Calculated properties

According to DFT-PBEsol, the band of the scissor of CH2 bonded to two C (the higher in wavenumber of 2 such; one mode per cell) at the reacting site after the step Ru(EtCp)2 → C14H17Ru* + H* (Ru(EtCp)2 dissociates at a C-H bond of an ethyl's CH3) on Ir(111), with a quarter layer of O in fcc hollows (2×2) (1.0 nm² cell) (remark: such values missed their lab check in r2SCAN+rVV10; the product may have lower forms) has a harmonic frequency of 1386 1/cm.

According to rev-vdW-DF2, the band of the skeletal bend at C bonded to O, two Ru and W (mixed with the skeletal bend at Ru bonded to C, O and 9 Ru; the 3rd highest in wavenumber of 3 such; one mode per cell) at the reacting site before the step W(CO)5* → W(CO)4* + CO* (earlier: W(CO)6 dissociates at its bond to CO) on clean Ru(0001) (cell area 1.0 nm²) (remark: such values missed their lab check in r2SCAN+rVV10) has a harmonic frequency of 349 1/cm.

At the DFT-PBEsol level, the band of the antisymmetric Si-O stretch of O bonded to two Si (2 modes per cell) at the reacting site after the step O-H* + SiPh(OMe)3 → O-SiPh(OMe)2* + MeOH on hydroxylated α-cristobalite SiO2(101) (single silanols, 4.9 OH/nm²) (cell area 1.6 nm²) (remark: such values missed their lab check in r2SCAN+rVV10; another conformer than in r2SCAN+rVV10; the product may have lower forms) shows a harmonic band position averaged over modes with intensities as weights of 1130 1/cm.

According to r2SCAN+rVV10, the band of the C-C stretch of CH bonded to two C and Mo (mixed with the bend of CH bonded to two C and Mo; bend of CH bonded to two C and two Mo; the 3rd highest in wavenumber of 3 such; one mode per cell) at the reacting site after the step aniline → NHPh* + H* (aniline dissociates at a bond to H) on bare Mo(110) (1.1 nm² cell) (remark: such values missed their lab check in r2SCAN+rVV10; the product may have lower forms) has a harmonic frequency of 988 1/cm and a harmonic band position after H → D exchange of 766 1/cm.

According to PBEsol at r2SCAN's lattice, Al on Zn's site next to a vacancy of Zn in zinc-blende ZnS (space group F-43m) (charge -1, Cs symmetry, local vibrational mode: the highest of 5 found about its light atoms, mainly a stretch of S-Al) (remark: the defect has a further local mode, which wasn't calculated) has a harmonic mode frequency ω (64-site supercell, Brillouin zone sampled at one point) of 460 1/cm.

According to rev-vdW-DF2, the band of the antisymmetric C-H stretch of CH3 bonded to Si (6 modes per cell) at the reacting site after the step O-H* + SiMe3(NMe2) → O-SiMe3* + HNMe2 on (OH + H)/GaAs(110) at full coverage (one OH atop each surface Ga, one H atop each surface As) (cell area 1.4 nm²) (remark: the product may have lower forms) has a harmonic band position averaged over modes with intensities as weights of 3000 1/cm.

According to DFT-r2SCAN, S-site O complexed with Mo-site Ti in 2H-moly disulfide (2H polytype, at the measured lattice, charge 0, Cs symmetry, local vibrational mode: the 2nd highest of 4) (remark: may lie within the host's longitudinal optical band) has a harmonic vibrational frequency of 492 1/cm.

At the rev-vdW-DF2 level, the band of the rock of NH2 bonded to Al (mixed with the Al-N stretch of NH2 bonded to Al; the lower in wavenumber of 2 such; 2 modes per cell) at the reacting site before the step N-H* + N-Hf(NH2)3* → (N)2Hf(NH2)2* + NH3 (earlier: HfCl4 binds at N-H and loses Cl as HCl, then NH3 replaces the grafted group's Cl with NH2, releasing HCl (three times)) on (NH2 + H)/AlN(10-10) at full coverage (one NH2 atop each surface Al, one H atop each surface N) (cell area 0.9 nm²) shows a harmonic band position averaged over modes with intensities as weights of 692 1/cm.

At the RPBE at r2SCAN's lattice level, Si-site Mg in 4H-carborundum (4H polytype, charge -1, nearly C3v symmetry, local vibrational mode: the highest of 4, mostly of atoms other than the defect's Mg, in a phonon gap) (remark: its lab check passed, but had no case like this) shows a harmonic mode frequency ω (96-site supercell, Brillouin zone sampled at one point) of 696 1/cm.

At the HSE06 at r2SCAN's lattice level, O-site N complexed with O-site N in rutile germanium(IV) oxide (space group P42/mnm, tetragonal) (charge -1, C1 symmetry, local vibrational mode: the highest of 2) (remark: its lab check passed, but had no case like this) shows a harmonic vibrational frequency of 984 1/cm.

At the DFT-PBEsol level, the band of the N-H stretch of hydrogen-bonded NH2 bonded to Hf and Si (one mode per cell) at the reacting site before the step N-HfCl3* + N2H4 → N-HfCl2(NHNH2)* + HCl (earlier: HfCl4 binds at N-H and loses Cl as HCl) on β-Si3N4(0001) with 6.0 NH2 and 6.0 NH per nm² (1.5 nm² cell) (remark: such values missed their lab check in r2SCAN+rVV10) shows a harmonic frequency of 3163 1/cm.

At the RPBE at r2SCAN's lattice level, Y-site Ge complexed with a H interstitial in bixbyite yttrium sesquioxide (charge 0, C1 symmetry, local vibrational mode: the 2nd highest of 3, a bend or wag of H across its bond to O) shows a harmonic vibrational frequency of 849 1/cm.

At the HSE06 at r2SCAN's lattice level, Ga-site Al complexed with Ga-site Si in wurtzite gallium mononitride (space group P63mc, hexagonal) (charge +1, Cs symmetry, local vibrational mode: the 3rd highest of 9 found about its light atoms, mainly a stretch of N-Si) (remark: further local modes may be missing; may lie within the host's longitudinal optical band) shows a harmonic vibrational frequency of 780 1/cm.

At the HSE06 at r2SCAN's lattice level, Zr-site Hf complexed with Zr-site Si in monoclinic zirconium(IV) oxide (charge 0, C1 symmetry, local vibrational mode: the 3rd highest of 3) (remark: its lab check passed, but had no case like this; the structure may be metastable in r2SCAN; may lie within the host's longitudinal optical band) shows a harmonic vibrational frequency of 852 1/cm.

According to PBEsol at r2SCAN's lattice, O-site C complexed with Hf-site Mg in ferroelectric orthorhombic hafnium(IV) oxide (charge +4, at a 4-fold site of O, C1 symmetry, local vibrational mode: the 2nd highest of 4) (remark: its lab check passed, but had no case like this) has a harmonic vibrational frequency of 1362 1/cm.

According to r2SCAN+rVV10, the band of the antisymmetric Zn-O stretch of O bonded to Al and two Zn (one mode per cell) at the reacting site after the step O-AlCl2* + H2O → O-AlCl(OH)* + HCl (earlier: AlCl3 monomer binds at O-H and loses Cl as HCl) on amorphous InGaZnO4 slab bearing 6.9 OH per square nanometer of surface (cell area 1.2 nm²) (remark: such values missed their lab check in r2SCAN+rVV10; one small patch, and a learned potential made the glass; noisy force constants; the product may have lower forms) has a harmonic frequency of 473 1/cm and a harmonic band position after H → D exchange of 472 1/cm.

According to r2SCAN+rVV10, the band of the Pt-O stretch of O bonded to Mo and Pt (mixed with the skeletal bend at Mo bonded to Cl, two O and three Pt; one mode per cell) at the reacting site after the step MoO2Cl2 → MoO2Cl* + Cl* on clean Pt(111) (cell area 1.1 nm²) (remark: such values missed their lab check in r2SCAN+rVV10; the product may have lower forms) has a harmonic frequency of 366 1/cm.

According to r2SCAN+rVV10, the band of the antisymmetric deformation of CH3 bonded to N (mixed with the umbrella of CH3 bonded to N; 4 modes per cell) at the reacting site after the step SiMe3(NMe2) → SiMe3* + NMe2* on adsorbate-free hexagonal La2O3(0001) (cell area 1.2 nm²) (remark: such values missed their lab check in r2SCAN+rVV10; the product may have lower forms) has a harmonic band position averaged over modes with intensities as weights of 1481 1/cm and a harmonic band position after H → D exchange of 1066 1/cm.

At the PBEsol at r2SCAN's lattice level, N on O's site next to Zr on Al's site in α-Al2O3 (space group R-3c) (charge 0, C1 symmetry, local vibrational mode: the only one, mainly a stretch of Zr-N) (remark: its lab check passed, but had no case like this) shows a harmonic vibrational frequency of 955 1/cm.

At the DFT-r2SCAN level, O-site C complexed with Hf-site Sc in hafnium zirconate (space group Pc, monoclinic) (polar orthorhombic phase, Hf and Zr in alternate (001) planes, charge -1, at a 3-fold site of O, C1 symmetry, local vibrational mode: the only one, mainly a stretch of O-C) (remark: its lab check passed, but had no case like this; may lie within the host's longitudinal optical band) shows a harmonic vibrational frequency of 811 1/cm, an ω_harm (¹²C → ¹³C at the defect's C) of 792 1/cm and a harmonic vibrational frequency with ¹⁸O substituted for ¹⁶O at an O site 1.52 Å from the defect C atom of 801 1/cm.

According to HSE06 at r2SCAN's lattice, a vacancy of Ga next to interstitial H in zinc-blende GaP (space group F-43m) (charge -2, C3v symmetry, local vibrational mode: the 2nd highest of 3, a bend or wag of H across its bond to P, 2-fold degenerate) has a harmonic mode frequency ω (64-site supercell, Brillouin zone sampled at one point) of 652 1/cm.

At the r2SCAN+rVV10 level, the band of the antisymmetric Mo-F stretch of F bonded to Co and Mo (one mode per cell) at the reacting site after the step MoF6 → MoF5* + F* on clean Co(0001) (cell area 0.8 nm²) (remark: such values missed their lab check in r2SCAN+rVV10; the product may have lower forms) shows a harmonic frequency of 520 1/cm.